{"formula": "IrCl(CO)3* ⟶ IrCl(CO)2* + CO* on Al/Ir-terminated IrAl(110) with a CH3CH(CH2)CH3 areal density of 2.0 per nm²", "case": "supercell area of 1.02 nm²", "xc": "rev-vdW-DF2", "remark": "further bonds break past the saddle", "iridium-carbon distance in the activated complex (bond being broken) [Å]": 2.55, "TS imaginary mode frequency with a frozen slab (absolute value) [1/cm]": 100, "Q_ads^TS (Bader, net) [e]": -1.44, "ZPE(TS) − ZPE(reactant state) [eV]": -0.02}
{"formula": "the reaction IrCp(CO)2* → IrCp(CO)* + CO* on Ir(111) precovered with 1.2 (Cp) per nm²", "case": "1.61 nm² cell", "xc": "rev-vdW-DF2", "iridium-carbon distance in the activated complex (bond being broken) [Å]": 3.52, "TS imaginary mode frequency with a frozen slab (absolute value) [1/cm]": 178, "Q_ads^TS (Bader, net) [e]": -0.50, "ZPE(TS) − ZPE(reactant state) [eV]": -0.02}